{"formula": "B6O", "sg": "R-3m", "case": "-1.6% uniaxial strain along [1-100]", "xc": "DFT-PBEsol", "electron effective mass [m₀]": 0.33}
{"formula": "trigonal GeSi₃", "sg": "P3m1", "case": "at 2 gigapascals", "xc": "DFT-PBE", "electron effective mass [m₀]": 0.28}
{"formula": "MoW3S6Se2", "sg": "Cm", "xc": "PBE+D3(BJ)", "remark": "doubtful", "electron effective mass [m₀]": 0.52}
{"formula": "rhombohedral Mg₃ZnS₄", "sg": "R-3m", "case": "at 6 gigapascals", "xc": "DFT-PBEsol", "electron effective mass [m₀]": 0.33}
{"formula": "tetragonal ZrWO₅", "sg": "I4mm", "xc": "DFT (r2SCAN)", "electron effective mass [m₀]": 0.48}
{"formula": "orthorhombic GeSiO₄", "sg": "Cmmm", "case": "-0.8% [100] uniaxial strain", "xc": "revPBE+D3(BJ)", "electron effective mass [m₀]": 0.35}
{"formula": "tetragonal LaYAl₂O₆", "sg": "I-42m", "case": "(001) biaxial strain, ε = -3%", "xc": "DFT-PBE", "electron effective mass [m₀]": 0.65}
{"formula": "orthorhombic Sc₅InN₆", "sg": "Cmmm", "xc": "DFT-PBE", "electron effective mass [m₀]": 0.27}